Ti5IrPd4 (P4/mmm) / DFT (r2SCAN) / shear modulus: 66.4 GPa / Young's modulus: 177 GPa / Poisson ratio: 0.33 / density: 9.26 g/cm³ / hydrostatic bulk modulus: 176 GPa / universal anisotropy index: 0.81
Rb$_{2}$CuPdF$_{6}$ (I4/mmm, tetragonal) / r2SCAN+U / calculated band gap: 1.47 eV